Computed values

crystal & symmetry & method & remark & energy relative to the composition-weighted average of Ag2PbO2 and Ag2SrO2 in their C2/c forms [meV per atom] \\
\hline
Ag4SrPbO4 & C2 & HSE06 & doubtful: it includes the strain energy of another functional's geometry & -3.766 \\